FeSb2, (010) film, about 13 Å thick by DFT-PBEsol (remark: doubtful) => WF 4.7 eV